First-principles data

Crystal, Space group, Case, Theory, Result
zinc-blende ZnTe, -, La at the Zn position (La_Zn), r2SCAN+rVV10, "d_min(La–Te), q = +1 3.00 Å; displacement of La from the lattice site in charge state +1 1.56 Å"
rhombohedral Sb2Te3, "R-3m, No. 166", La at the Sb position (La_Sb), DD-RSH-CAM, "d_min(La–Te), q = 0 3.18 Å; displacement of La from the lattice site in charge state 0 0.02 Å"